First-principles data

[r²SCAN] RhGaMgO4 in Imma: modulus of rigidity = 83.3 GPa, Young's modulus = 220 GPa, Poisson's coefficient ν = 0.32, crystallographic density D_x = 5.93 g/cc, modulus of hydrostatic compression = 200 GPa, universal anisotropy index (5G_V/G_R + K_V/K_R − 6) = 0.09
[r²SCAN] Zr2PaBa3O9 in P-3m1: magnetisation μ_0M = 0.048 T, spin polarization P at the Fermi energy = 75 %
[r²SCAN] Eu3P3N7 in P2/c: Eu 5d orbital occupancy per atom = 1.0, europium 5d band centre (filled states only, valence band top at zero) = -5.02 eV, Eu 4f orbital occupancy per atom = 6.9, europium 4f band centre (filled states only, valence band top at zero) = -0.28 eV, P 3p orbital occupancy per atom = 1.2, phosphorus 3p band centre (filled states only, valence band top at zero) = -8.82 eV
[r²SCAN] KAtO3 in R3m: electron DOS effective mass = 0.60 m_e, CB effective density of states at 300 K = 1.2e+19 per cm³, energy offset of the second conduction band from the first = 0.00 eV, hole effective mass = 0.33 m_e, hole DOS effective mass = 0.32 m_e, effective density of states in the valence band at 300 K = 4.5e+18 per cm³
[r²SCAN] ordered CaPd2Ge0.5Si1.5 in P-4m2: plasma frequency = 5.36 eV, root mean square (RMS) electron velocity on the Fermi surface = 6.85 ×10⁵ m/s, ρ_0 × λ = 12.0 ×10⁻¹⁶ Ω m², lowest plasma frequency ω_p = 3.71 eV, highest plasma frequency ω_p in any direction = 6.02 eV, ρ_0λ along the best axis = 9.19 ×10⁻¹⁶ Ω m²
[r2SCAN+U] Ni3Cr2SbP6O24 in R3: shortest P–O distance = 1.48 angstrom, shortest Sb–O distance = 1.92 angstrom, shortest Ni–O distance = 1.94 angstrom, shortest Cr–O distance = 1.99 angstrom
[r2SCAN+rVV10] TbPbRbBr6 in P-31c: CBM effective mass = 5.20 m_e
[r²SCAN] GaPt2SrSi in P4/nmm: 11 component of the elastic stiffness tensor in Voigt notation = 159 GPa, 12 component of the elastic stiffness tensor in Voigt notation = 82.0 GPa, 13 component of the elastic stiffness tensor in Voigt notation = 109 GPa, 33 component of the elastic stiffness tensor in Voigt notation = 156 GPa, 44 component of the elastic stiffness tensor in Voigt notation = 48.3 GPa, 66 component of the elastic stiffness tensor in Voigt notation = 14.2 GPa